a wurtzite-type Al0.67Sc0.33N(0001) capacitor with Ti-terminated TiN(111) electrodes at zero bias (8 cation planes thick, ordered alloy with zigzag chains of the rarer cation, rock-salt TiN strained to fit the film, abrupt single-domain model, with Nb in place of the metal of the electrode's first plane at its top interface, polarized away from the top interface, at the interface that the polarization points away from) was studied in r2SCAN+rVV10 (remark: not checked against measurements; the electrode is strained by up to 5.6%), where its surface density of contacts between the film's N and the electrode's Nb equals 25.3 per nm², its closest N(film)···Nb(electrode) contact equals 2.30 Å, its ⟨d⟩ of N(film)–Nb(electrode) contacts equals 2.37 Å, its surface density of contacts between the film's Al and the electrode's Nb equals 14.5 per nm², its closest Al(film)···Nb(electrode) contact equals 2.70 Å and its ⟨d⟩ of Al(film)–Nb(electrode) contacts equals 2.92 Å. a w-GaN(0001) capacitor with NbO2-terminated SrNbO3(001) electrodes under short-circuit boundary conditions (8 cation planes thick, cubic perovskite SrNbO3 strained to fit the film, single domain, at the interface that the polarization points away from) was studied in r2SCAN+rVV10 (remark: not checked against measurements; an interface reacted), where its surface density of contacts between the film's N and the electrode's Nb equals 8.9 per nm², its closest N(film)···Nb(electrode) contact equals 1.97 Å, its ⟨d⟩ of N(film)–Nb(electrode) contacts equals 2.16 Å, its surface density of contacts between the film's Ga and the electrode's Nb equals 13.9 per nm², its closest Ga(film)···Nb(electrode) contact equals 2.82 Å and its ⟨d⟩ of Ga(film)–Nb(electrode) contacts equals 3.16 Å.